DFT results

GGA-PBEsol gives Ba2BiSbO6 [R-3, No. 148] (+1% (0001) biaxial strain, out-of-plane dimension fixed) a photon energy at which the absorption coefficient reaches 10 μm⁻¹ of 2.681 eV, a R at 589 nm of 20.46 %, a n(589 nm) of 2.652, an extinction coefficient at 589 nm of 0.000, a n(193 nm) of 2.113 and an extinction coefficient at 193 nm of 1.097.

r²SCAN gives Cu2ZnSiSe4 [Pmn21] (at 1.5 GPa) a photon energy at which the absorption coefficient reaches 10 μm⁻¹ of 2.633 eV, a R at 589 nm of 27.16 %, a n(589 nm) of 3.160, an extinction coefficient at 589 nm of 0.217, a n(193 nm) of 2.362 and an extinction coefficient at 193 nm of 1.985.

evGW0@r²SCAN predicts that WTeO6 [P3, No. 143] has a photon energy at which the absorption coefficient reaches 10 μm⁻¹ of 4.300 eV, a R at 589 nm of 15.66 %, a n(589 nm) of 2.310, an extinction coefficient at 589 nm of 0.000, a n(193 nm) of 1.749 and an extinction coefficient at 193 nm of 1.479.

GGA-PBEsol gives BaPb2Te3 [P-3m1, No. 164] a photon energy at which the absorption coefficient reaches 10 μm⁻¹ of 1.773 eV, a R at 589 nm of 52.35 %, a n(589 nm) of 5.787, an extinction coefficient at 589 nm of 1.587, a n(193 nm) of 1.313 and an extinction coefficient at 193 nm of 1.294.

TPSS gives LiSbO2 [P4/nmm, No. 129] a photon energy at which the absorption coefficient reaches 10 μm⁻¹ of 1.217 eV, a R at 589 nm of 20.41 %, a n(589 nm) of 2.496, an extinction coefficient at 589 nm of 0.568, a n(193 nm) of 1.684 and an extinction coefficient at 193 nm of 1.439.

evGW0@PBEsol predicts that YSc3InN5 [Imm2, No. 44] has a photon energy at which the absorption coefficient reaches 10 μm⁻¹ of 2.691 eV, a R at 589 nm of 26.66 %, a n(589 nm) of 3.135, an extinction coefficient at 589 nm of 0.022, a n(193 nm) of 2.558 and an extinction coefficient at 193 nm of 1.555.

r²SCAN gives YbFCl [P4/nmm, No. 129] (under 3 GPa pressure) a photon energy at which the absorption coefficient reaches 10 μm⁻¹ of 7.990 eV, a R at 589 nm of 8.365 %, a n(589 nm) of 1.814, an extinction coefficient at 589 nm of 0.000, a n(193 nm) of 2.082 and an extinction coefficient at 193 nm of 0.000.

HSE gives Au2GaAsSe4 [I-4] (on the lattice of Ag2GaAsSe4) a photon energy at which the absorption coefficient reaches 10 μm⁻¹ of 1.594 eV, a R at 589 nm of 35.41 %, a n(589 nm) of 3.400, an extinction coefficient at 589 nm of 1.302, a n(193 nm) of 2.149 and an extinction coefficient at 193 nm of 1.609.

GGA-PBEsol gives YInTa2O8 [P2, No. 3] (using the LaYTa2O8 cell parameters) a photon energy at which the absorption coefficient reaches 10 μm⁻¹ of 3.698 eV, a R at 589 nm of 16.82 %, a n(589 nm) of 2.391, an extinction coefficient at 589 nm of 0.000, a n(193 nm) of 1.840 and an extinction coefficient at 193 nm of 1.196.

GGA-PBEsol gives In2AlP2As [P3m1] a photon energy at which the absorption coefficient reaches 10 μm⁻¹ of 2.051 eV, a R at 589 nm of 37.94 %, a n(589 nm) of 4.129, an extinction coefficient at 589 nm of 0.555, a n(193 nm) of 1.092 and an extinction coefficient at 193 nm of 2.528.

r²SCAN gives Zn3S2Se [P-4m2, No. 115] a photon energy at which the absorption coefficient reaches 10 μm⁻¹ of 3.677 eV, a R at 589 nm of 19.84 %, a n(589 nm) of 2.606, an extinction coefficient at 589 nm of 0.000, a n(193 nm) of 2.759 and an extinction coefficient at 193 nm of 2.539.

r²SCAN+D3(BJ) predicts that zinc selenate (ZnSeO4) [I41/a, No. 88] (uniaxially strained by +1.5% along [100], zero transverse strain) has a photon energy at which the absorption coefficient reaches 10 μm⁻¹ of 4.340 eV, a R at 589 nm of 11.12 %, a n(589 nm) of 2.001, an extinction coefficient at 589 nm of 0.000, a n(193 nm) of 1.978 and an extinction coefficient at 193 nm of 0.536.

HSE06+D3(BJ) gives W2MoS2Se2Te2 [P3m1] (-1.5% biaxial strain in the (0001) plane) a photon energy at which the absorption coefficient reaches 10 μm⁻¹ of 1.547 eV, a R at 589 nm of 38.29 %, a n(589 nm) of 4.113, an extinction coefficient at 589 nm of 0.719, a n(193 nm) of 2.022 and an extinction coefficient at 193 nm of 2.329.

r²SCAN predicts that NaO2I [C2/c] has a photon energy at which the absorption coefficient reaches 10 μm⁻¹ of 2.706 eV, a R at 589 nm of 18.64 %, a n(589 nm) of 2.494, an extinction coefficient at 589 nm of 0.231, a n(193 nm) of 1.861 and an extinction coefficient at 193 nm of 0.819.

GGA-PBEsol gives GaAl4P4As [R3m, No. 160] a photon energy at which the absorption coefficient reaches 10 μm⁻¹ of 2.941 eV, a R at 589 nm of 31.40 %, a n(589 nm) of 3.548, an extinction coefficient at 589 nm of 0.046, a n(193 nm) of 1.212 and an extinction coefficient at 193 nm of 2.780.

GGA-PBEsol gives Ca4TeSF4 [Cmmm, No. 65] (uniaxially strained by +2.4% along [010], zero transverse strain) a photon energy at which the absorption coefficient reaches 10 μm⁻¹ of 3.078 eV, a R at 589 nm of 16.98 %, a n(589 nm) of 2.401, an extinction coefficient at 589 nm of 0.000, a n(193 nm) of 1.502 and an extinction coefficient at 193 nm of 1.573.

GGA-PBEsol predicts that Fr2NaLiSe2 [P-4m2, No. 115] (-1.5% [100] uniaxial strain) has a photon energy at which the absorption coefficient reaches 10 μm⁻¹ of 3.146 eV, a R at 589 nm of 20.13 %, a n(589 nm) of 2.616, an extinction coefficient at 589 nm of 0.161, a n(193 nm) of 1.373 and an extinction coefficient at 193 nm of 1.429.

r²SCAN gives Sr4GeSeCl2 [P2/m, No. 10] a photon energy at which the absorption coefficient reaches 10 μm⁻¹ of 1.435 eV, a R at 589 nm of 21.84 %, a n(589 nm) of 2.460, an extinction coefficient at 589 nm of 0.786, a n(193 nm) of 1.677 and an extinction coefficient at 193 nm of 0.897.

Experimentally, unstrained BaO (Fm-3m) has a refractive index of 1.98 (at 589.3 nm, 293 K). GGA-PBEsol predicts that NiAs-type barium oxide [P63/mmc, No. 194] (-2.4% biaxial strain parallel to (11-20)) has a photon energy at which the absorption coefficient reaches 10 μm⁻¹ of 3.666 eV, a R at 589 nm of 16.41 %, a n(589 nm) of 2.362, an extinction coefficient at 589 nm of 0.000, a n(193 nm) of 2.368 and an extinction coefficient at 193 nm of 1.231.

HSE gives LaNa3S3 [R-3] a photon energy at which the absorption coefficient reaches 10 μm⁻¹ of 4.346 eV, a R at 589 nm of 12.73 %, a n(589 nm) of 2.110, an extinction coefficient at 589 nm of 0.000, a n(193 nm) of 1.928 and an extinction coefficient at 193 nm of 1.073.

HSE gives Cs2AlGaC4O12 [P-1, No. 2] (+1% [100] uniaxial strain) a photon energy at which the absorption coefficient reaches 10 μm⁻¹ of 7.149 eV, a R at 589 nm of 5.534 %, a n(589 nm) of 1.615, an extinction coefficient at 589 nm of 0.000, a n(193 nm) of 1.856 and an extinction coefficient at 193 nm of 0.012.

GGA-PBEsol predicts that Al4Si3GeO14 [R-3m] has a photon energy at which the absorption coefficient reaches 10 μm⁻¹ of 4.333 eV, a R at 589 nm of 11.07 %, a n(589 nm) of 1.997, an extinction coefficient at 589 nm of 0.000, a n(193 nm) of 2.178 and an extinction coefficient at 193 nm of 0.225.

HSE gives CaTiPb2O6 [F-43m, No. 216] a photon energy at which the absorption coefficient reaches 10 μm⁻¹ of 4.665 eV, a R at 589 nm of 15.25 %, a n(589 nm) of 2.281, an extinction coefficient at 589 nm of 0.000, a n(193 nm) of 2.110 and an extinction coefficient at 193 nm of 1.815.

HSE gives CdSnCl6 [R-3, No. 148] a photon energy at which the absorption coefficient reaches 10 μm⁻¹ of 3.979 eV, a R at 589 nm of 10.78 %, a n(589 nm) of 1.977, an extinction coefficient at 589 nm of 0.000, a n(193 nm) of 2.267 and an extinction coefficient at 193 nm of 0.397.